Lithium-site hafnium (Hf(Li)) in Zr3Li [I4/mmm, tetragonal] (1 in every 8 substituted) was studied in r2SCAN, where its density of states within about 0.4 eV of the Fermi level equals 1.049 states/eV per atom.

Tungsten-site molybdenum (Mo(W)) (site 2 of 2) in W3Ta2C5 [Cm, monoclinic] (1 in every 9 substituted) was studied in WC, where its density of states within about 0.4 eV of the Fermi level equals 0.500 states/eV per atom.

Aluminum-site gallium (Ga(Al)) (site 3 of 4) in Al9CoMoNb [P312, trigonal] (1 in every 27 substituted) was studied in r2SCAN, where its density of states within about 0.4 eV of the Fermi level equals 0.591 states/eV per atom.

A neutral yttrium-site vacancy (V(Y)) (5-fold site) in Y8CTe3S3 [R-3m, rhombohedral] (30-atom host supercell) was studied in HSE06, where its density of states within about 0.4 eV of the Fermi level equals 0.384 states/eV per atom.

Within r²SCAN+D3(BJ)-ATM, YScGe2 [Pmc21] is found to have a density of states within about 0.4 eV of the Fermi level of 0.459 states/eV per atom.

Within optB88-vdW, Sn6NiPd3 [P2_1/c, monoclinic] is found to have a density of states within about 0.4 eV of the Fermi level of 0.431 states/eV per atom.

EuKSiS4 [P2_1/m, monoclinic] was studied in optPBE-vdW, where its density of states within about 0.4 eV of the Fermi level equals 1.124 states/eV per atom, its spin polarisation near the Fermi level equals 87.53 % and its largest spin moment on one atom equals 6.310 μB.

Within HSE06, a neutral carbon antisite on the nitrogen site (C(N)) (site 4 of 5) in TiHf5CN5 [Pm, monoclinic] (24-atom host supercell) is found to have a density of states within about 0.4 eV of the Fermi level of 0.240 states/eV per atom.

A neutral germanium-site vacancy (V(Ge)) in Al4AuCaGe2 [R-3m, rhombohedral] (32-atom host supercell) was studied in r²SCAN+SOC, where its density of states within about 0.4 eV of the Fermi level equals 0.182 states/eV per atom.

Within LDA, Zn substituting for Ru in B2 TiRu [Pm-3m] (1 in 16) is found to have a density of states within about 0.4 eV of the Fermi level of 0.383 states/eV per atom.

Co7Hf4Si6 [Im-3m, cubic] was studied in HSE06, where its density of states within about 0.4 eV of the Fermi level equals 0.411 states/eV per atom.

A neutral palladium antisite on the zinc site (Pd(Zn)) (13-fold site) in Zn4PdHf [P4/mmm, tetragonal] (24-atom host supercell) was studied in HSE06, where its density of states within about 0.4 eV of the Fermi level equals 0.394 states/eV per atom.

Within r2SCAN, copper-site nickel (Ni(Cu)) (next to 6 Co and 6 Cu) in Cu2AgCo2 [R3m, rhombohedral] (1 in every 14 substituted) is found to have a density of states within about 0.4 eV of the Fermi level of 0.590 states/eV per atom, a spin polarisation near the Fermi level of -55.48 %, a net spin moment of the cell of 26.44 μB and a largest spin moment on one atom of 1.986 μB.

Within r²SCAN+rVV10, B substituting for S (site 3 of 3) in Sc6GeS5 [C2/m] (1 in 20) is found to have a density of states within about 0.4 eV of the Fermi level of 0.384 states/eV per atom.

Pt2ZrSi2 [Fmmm, orthorhombic] was studied in GAM (remark: doubtful: the cells may differ in a second way, such as a distortion that only some of them made, so their differences needn't come from the stated change), where its density of states within about 0.4 eV of the Fermi level equals 0.509 states/eV per atom.

A neutral platinum self-interstitial (Pt(i)) in Zn4Pt4Sr3 [I-42m, tetragonal] (33-atom host supercell) was studied in PBEsol, where its density of states within about 0.4 eV of the Fermi level equals 0.342 states/eV per atom.